ordered Ga0.25Al0.75As0.5P0.5 (Pm) by DFT-PBEsol (remark: doubtful) => directional harmonic mean hole mass ⟨1/mh*⟩⁻¹ 0.267 m0
W5TiNi2 (P-4m2) by DFT-r2SCAN => N(E) within ~0.2 eV of EF 1.124 states/eV per atom
thortveitite (Sc2Si2O7) (C2/m), at 3 GPa by HSE06+BSE => Eb (lowest direct exciton) 1.154 eV, refractive index at λ = 589 nm from the Bethe–Salpeter equation 1.906; vs experiment: Sc2Si2O7 (C2/m) at ambient pressure: refractive index 1.754 (at 589 nm, least principal value)
In3GaAl2Sb5P (Cm) by LAK => calculated band gap 0.56 eV
EuSnSeTe (I-4m2) by MACE-MPA-0 (machine-learned potential) => lowest Γ-point phonon frequency excluding acoustic modes (imaginary reported as negative) -65.71 cm^-1
Mg2ZnO3 (P21/m) by r²SCAN+rVV10 => calculated band gap 2.58 eV
TaNb3Mo3Al (R3), -0.75% biaxial strain parallel to (11-20) by DFT-PBEsol => N(E) within ~0.2 eV of EF 0.595 states/eV per atom, strain energy Es 2.279 meV atom⁻¹, average in-plane normal stress (+ tensile, − compressive) -2.617 GPa
C10H16N2O8Pd (P1), at 1 GPa by DFT-HSE06 => calculated band gap 4.36 eV
ordered AuAl0.5Ga0.5Se2 (I222), in the unit cell of Au2AlGaS4 by r²SCAN+D3(BJ) => average nearest-neighbour interatomic distance 2.400 Å, mean distance d_avg of the 3 nearest atoms from the Se site 2.406 Å
C4H6N4O3S2 (P-1), -1% biaxial strain parallel to (100) by HSE06+D3(BJ) (remark: doubtful) => me* 2.93 m0
TaZnAl2 (I4/mmm) by HSE12s => ΘD (elastic) 462.9 K
BaPt (P6_3/mmc) by DFT-PBEsol => elastic stiffness constant C44 16.48 GPa, Hill-averaged Poisson ratio 0.346, isotropic aggregate VP 2.984 km s⁻¹, aggregate shear-wave velocity VS 1.450 km s⁻¹, ΘD (elastic) 157.4 K
ZnAuSb (P63mc) by SevenNet-0 (machine-learned potential) (remark: doubtful: it relaxed to a cell whose proportions differ from the given one's by over 8%) => volume 22.1 A^3/atom
TlAgMnSnI6 (R3) by WC => magnetic moment 0.50 μ_B/atom
BeMg2SeTe2 (Imm2) by SevenNet-0+D3(BJ) (machine-learned potential) => ΔHf -0.73 eV atom⁻¹
YCuTe2 (C2/m) by PET-OMAD-S (machine-learned potential) => bulk modulus B0 43 GPa